Calculated properties

## Sn₂Si₄C₃Ge₃ [Cm]
PBEsol results
density of states within about 0.4 eV of the Fermi energy: 0.156 states/eV per atom

## CoNi₄Si₁₀ [C2/m], +1.5% [010] uniaxial strain
PBE results
density of states within about 0.4 eV of the Fermi energy: 0.240 states/eV per atom
strain-induced change in total energy: 1.645 meV atom⁻¹
σ_uniaxial (tensile > 0): 2.526 GPa